First-principles data

According to r2SCAN, orthorhombic ordered Mg0.75Cd0.25O(110) surface in Pmn21, orthorhombic (terminated by CdO over MgO, from the bulk band edges) has an electron affinity of 3.2 eV.
According to HSE06, trigonal ordered Hg0.5Cd0.5Te(11-20) surface in P3m1, trigonal (terminated by HgCdTe2 over HgCdTe2, from the bulk band edges) has an electron affinity of 4.8 eV.
According to HSE06, the (110) facet of tetragonal copper metaborate (CuB2O4) in I-42d, tetragonal (terminated by O over CuBO, from the bulk band edges) has an electron affinity of 5.0 eV.
At the HSE06 level, hexagonal SnCuY3S7(10-10) surface in P63, hexagonal (terminated by S over S and Y, from the bulk band edges) shows an electron affinity of 3.6 eV.
According to HSE06, tetragonal GaCuSiSe4(110) surface in I-4, tetragonal (terminated by CuGaSe2 over SiSe2, from the bulk band edges) has an electron affinity of 4.1 eV.
At the HSE06 level, orthorhombic LiZnPO4·H2O(110) surface in Pna21, orthorhombic (terminated by half a plane of Li2H4 over O, from the bulk band edges) shows an electron affinity of 1.8 eV.
At the r2SCAN+rVV10 level, monoclinic ordered SnTe0.5Se1.5(20-1) surface in Pm, monoclinic (terminated by Se over Sn and Se, from the bulk band edges) shows an electron affinity of 5.6 eV.
According to HSE06, trigonal VSrBaF6(10-10) surface in P-31c, trigonal (terminated by Sr (out of SrVF2) over 2 F, VF2 (out of SrVF2) and 2 F, from the bulk band edges) has an electron affinity of -0.2 eV.
According to HSE06, the (010) facet of monoclinic silver zinc phosphate (AgZnPO4) in P21/c, monoclinic (terminated by ZnO2 over O, from the bulk band edges) has an electron affinity of 3.8 eV.
According to HSE06, monoclinic KMnF4·H2O(10-1) surface in C2/c, monoclinic (terminated by H over HO, from the bulk band edges) has an electron affinity of 3.8 eV.
According to HSE06, thortveitite-type magnesium pyroarsenate(111) surface (terminated by O over O and Mg, from the bulk band edges) has an electron affinity of 3.1 eV.
According to r2SCAN, the (111) facet of orthorhombic lead hexafluorozirconate (PbZrF6) in Cmme, orthorhombic (terminated by half a plane of F over F, half a plane of F and Pb, from the bulk band edges) has an electron affinity of 3.2 eV.
At the r2SCAN level, the (001) surface of BaMn2P2 in I4/mmm (ending in half a plane of Ba over P, from the bulk band edges) (remark: The ionisation energy lies outside the usual range, so it may be wrong) shows an electron affinity of 0.7 eV.
According to HSE06, tetragonal Zr3SiO8(001) surface in I-42m, tetragonal (terminated by 2 O over ZrSi, from the bulk band edges) has an electron affinity of 3.0 eV.
According to HSE06, orthorhombic InCa2LiGe2(101) surface in Pnma, orthorhombic (terminated by Li over LiGe, from the bulk band edges) has an electron affinity of 2.6 eV.
According to HSE06, 4H-aluminum nitride(10-10) surface (terminated by AlN over Al2N2, from the bulk band edges) has an electron affinity of 1.4 eV. When AlN (phase not stated) is measured, the electron affinity is 1.9 eV (clean surface, approximate).
At the HSE06 level, the (213) surface of Ag2PdF4 in I4/mmm (ending in F (out of AgF2) over AgF (out of AgF2) and Pd, from the bulk band edges) shows an electron affinity of 4.3 eV.
At the HSE06 level, olivine-type ScLiSiO4(010) surface (terminated by half a plane of Li over O, from the bulk band edges) shows an electron affinity of 1.4 eV.
At the r2SCAN level, tetragonal NpLi4O5(001) surface in I4/m, tetragonal (terminated by NpLi4O5 over NpLi4O5, from the bulk band edges) shows an electron affinity of 2.4 eV.
According to r2SCAN, alpha-bismuth(III) arsenate(001) surface (terminated by O over 2 O, from the bulk band edges) has an electron affinity of 4.2 eV.
At the HSE06 level, the (110) surface of CsSbS2 in P21/c (ending in Cs over S, from the bulk band edges) shows an electron affinity of 2.0 eV.
According to HSE06, rhombohedral SrZrB2O6(0001) surface in R-3, rhombohedral (terminated by half a plane of Sr over BO3, from the bulk band edges) has an electron affinity of -0.6 eV.
At the r2SCAN level, the (001) facet of orthorhombic sodium hydrogen difluoride (NaHF2) in Pnnm, orthorhombic (terminated by NaHF2 over NaHF2, from the bulk band edges) shows an electron affinity of 0.6 eV.
At the HSE06 level, the (010) surface of Ni2V2O7 in C2/m (ending in Ni over 2 O, from the bulk band edges) shows an electron affinity of 4.6 eV.